rSCAN gives hexagonal ordered Ga₀.₅Al₀.₅N (P6̄m2, #187) a volume of 10.5 Å³/atom. DFT-PBEsol predicts that rhombohedral ordered Cd₀.₅Zn₀.₅O (R3m, #160) has a volume of 13.9 Å³/atom. DFT-PBEsol predicts that trigonal Ag₂CuSn (P3m1, #156) (7.5 GPa) has a volume of 16.4 Å³/atom. rev-vdW-DF2 gives trigonal Ge₂Sn₉C (P3m1, #156) a volume of 32.0 Å³/atom.